Computed values

formula, symmetry, system, functional, magnetic moment per atom [μ_B/atom]
Hf4VN3, P63/mmc, on the lattice of Hf4AlN3, PBEsol, 0.19
orthorhombic Fe2 Hf1 Si2, Pbcm, -4.5% biaxial (100) strain at constant perpendicular cell length, PBE, 0.18